Simulation summary

Task: estimate the DFT-r2SCAN result for the (113) face of orthorhombic MgNi$_{2}$Si$_{2}$ (space group Cmcm) (spin polarization neglected).
Answer: γ$_{surf}$ 1.18 J m⁻²

Q: What does DFT-r2SCAN give for half-Heusler MgPtSb (space group F$\bar{4}$3m)?
A: The energy cost of the most favourable interchange of two atoms of different species is 1.34 eV.

Q: What does DFT-r2SCAN give for the (111) face of cubic ScNi$_{2}$ (space group Fd$\bar{3}$m) (spin polarization neglected)?
A: The γ$_{surf}$ is 2.10 J m⁻².

Task: estimate the DFT-r2SCAN result for the dilute limit of Si doping in orthorhombic Sc$_{2}$Co$_{3}$Ge$_{5}$ (space group Cmc2$_{1}$).
Answer: enthalpy of dissolution per Si atom -0.37 eV, dissolution energy of silicon at saturation 0.37 eV and Si solute misfit volume ΔV -3.1 Å³

Task: estimate the DFT-HSE06 result for monoclinic AgCd$_{2}$GaTe$_{2}$S$_{2}$ (space group Cm).
Answer: computed electronic band gap 0.48 eV

Q: What does r²SCAN+rVV10 give for the (10$\bar{1}$) face of triclinic Dy$_{12}$Ge$_{5}$S$_{28}$ (space group P1)?
A: The γ$_{surf}$ is 0.76 J m⁻².

Task: estimate the r²SCAN+rVV10 result for KCaPt6B2 (space group P6/mmm).
Answer: K$_{0}$ 175 GPa

Q: What does DFT (LDA) give for the (101) surface of Ca2Pt2Ga (space group C2/c)?
A: The electron work function is 3.68 eV.

Task: estimate the r²SCAN+rVV10 result for rhombohedral CaNi (space group R$\bar{3}$m).
Answer: K$_{0}$ 35 GPa

Q: What does DFT-r2SCAN give for the (01-11) surface of Pt2Al3 (space group P-3m1)?
A: The r2SCAN E$_{ads}$(H$_{2}$S, molecular) is -0.50 eV.

Task: estimate the DFT-r2SCAN result for monoclinic OsPdSb$_{6}$ (space group C2/m).
Answer: magnetic moment per atom 0.00 μB per atom

Task: estimate the r²SCAN+rVV10 result for monoclinic CaGa$_{4}$O$_{7}$ (space group C2/c).
Answer: ρ$_{calc}$ 4.45 g/cm³, signed distance to the hull of all other phases (positive above) 27 meV/atom and cohesive energy per atom 5.20 eV/atom

Task: estimate the DFT-HSE06 result for trigonal HfTiInN (space group P$\bar{3}$m1).
Answer: computed electronic band gap 0.00 eV

Task: estimate the DFT-r2SCAN result for trigonal Ti$_{3}$WRh$_{2}$ (space group P$\bar{3}$m1).
Answer: magnetic moment per atom 0.00 μB per atom

Task: estimate the r²SCAN+rVV10 result for tetragonal HfBi$_{4}$ (space group P4/mcc).
Answer: formation energy from the elements -0.01 eV/atom

Task: estimate the DFT-HSE06 result for orthorhombic CaHfO3 (space group Pnma).
Answer: computed direct band gap 6.15 eV, ρ$_{calc}$ 6.96 g/cm³ and signed distance to the hull of all other phases (positive above) -34 meV/atom

Task: estimate the r²SCAN+rVV10 result for rhombohedral TiS$_{2}$ (space group R$\bar{3}$m).
Answer: ρ$_{calc}$ 2.93 g/cm³, signed distance to the hull of all other phases (positive above) 27 meV/atom and cohesive energy per atom 5.18 eV/atom
When TiS2 (P-3m1) is measured, the cohesive energy is 4.94 eV per atom (heats of formation). When TiS2 (hexagonal, P-3m1) is measured, the density is 3.22 g/cm³.

Task: estimate the DFT-r2SCAN result for tetragonal YSiO (space group P4/nmm) (remark: with most of the surface rearranged).
Answer: elongation of the equilibrium morphology 1.37, equilibrium morphology flatness 1, Wulff area fraction of the main facet family 99 %, Wulff-shape surface energy Σγ_hkl A$_{hkl}$/ΣA_hkl 0.56 J m⁻², E$_{form}$ (5 nm NP) -2.126 eV/atom and sphericity (Wulff construction) 0.83

Task: estimate the DFT-r2SCAN result for hexagonal La$_{2}$Au$_{12}$Ga$_{7}$ (space group P$\bar{6}$).
Answer: formation energy from the elements -0.43 eV/atom

Q: What does HSE06 without dispersion (on r²SCAN+rVV10's structures) give for tetradymite-type Sb$_{2}$Te$_{2}$Se (scheme: MBD-FI, parts: layers)?
A: The exfoliation energy E$_{exf}$ at the HSE06 level with no vdW term is 1.1 meV Å⁻².

Task: estimate the DD-r²SCANH result for HoCrO4Cl (space group C2/m) (remark: 4f levels left out).
Answer: computed electronic band gap 3.30 eV

Q: What does DFT-r2SCAN give for InO (space group I4/mmm)?
A: The magnetic moment per atom is 0.00 μB per atom.

Task: estimate the DFT-r2SCAN result for orthorhombic La$_{3}$Ni$_{2}$Sn$_{3}$ (space group Cmcm).
Answer: surface energy γ of the lowest-energy face in its most stable termination 0.67 J m⁻² and work function of the most stable termination of the lowest-energy surface 2.56 eV

Task: estimate the DFT-r2SCAN result for cubic BaBi$_{3}$ (space group Pm$\bar{3}$m).
Answer: volume per atom 34.1 A^3/atom

Q: What does RPBE give for the (111) face of L12 TaIr$_{3}$ (space group Pm$\bar{3}$m) (remark: on (111), next to Ir and Ta)?
A: The RPBE dissociative adsorption energy of CH$_{4}$ (adjacent fragments) is 0.16 eV.

Q: What does DFT-r2SCAN give for cubic Ba$_{8}$Sr$_{8}$Ca$_{8}$WMo$_{7}$O$_{48}$ (space group F$\bar{4}$3m)?
A: The ρ$_{calc}$ is 5.39 g/cm³, the signed distance to the hull of all other phases (positive above) is 37 meV/atom and the cohesive energy per atom is 5.80 eV/atom.

Q: What does DFT-r2SCAN give for the (101) face of monoclinic CoNi$_{3}$Ge$_{4}$ (space group Pm)?
A: The γ$_{surf}$ is 1.60 J m⁻².

Q: What does G0W0 from HSE06 give for rhombohedral HgCdTeSe (space group R3m) (start: HSE06)?
A: The minimum direct energy gap E$_{g}$ from HSE06-based G₀W₀ is 0.71 eV and the difference between the lowest direct and fundamental band gaps (E$_{dir}$ − E$_{g}$) from G₀W₀ on top of HSE06 is 0.00 eV.

Task: estimate the DFT-r2SCAN result for the (10-110) surface of Hf4TiC5 (space group R-3m) (slab: large).
Answer: r²SCAN ΔE$_{ads}$(F) -0.987 eV

Task: estimate the r²SCAN+rVV10 result for β-FeSi$_{2}$.
Answer: formation energy from the elements -0.30 eV/atom
Measurements on FeSi2 (Cmce) find a formation enthalpy of -81.2 kJ/mol (298 K).

Q: What does r²SCAN+D4 give for the (0001) face of rhombohedral Ag$_{2}$HfBr$_{6}$ (space group R$\bar{3}$)?
A: The valence band maximum below the vacuum level is 6.63 eV.

Task: estimate the DFT-HSE06 result for CaFe2O4-type SrY$_{2}$O$_{4}$.
Answer: HSE06 Fermi surface complexity factor for electrons 1.1, HSE06 electron effective mass along the lightest direction 0.53 m_e, HSE06 electron effective mass along the heaviest direction 1.27 m_e, minimum same-k energy spacing from the lowest conduction band to the next near the conduction band minimum in HSE06 0.41 eV, assured electron Fermi-surface complexity factor N$_{v}$*K* at the HSE06 level 1.1 and assured electron DOS mass m$_{de}$ calculated with the HSE06 hybrid functional 0.81 m_e